Calculations on SrZnOS (Pca2₁, No. 29) with r2SCAN meta-GGA yield a m_h* (∥ a) of 1.0 m0, a m*_h,b of 1.8 m0 and a hole eff. mass (c direction) of 2.0 m0.

With r2SCAN meta-GGA, we obtain for Ta2RuPt (P4/mmm) a formation enthalpy of -0.51 eV/atom.